We ran HSE on FrRhF6 [R-3, rhombohedral] and found that its magnetic moment per atom is 0.25 μ_B/atom.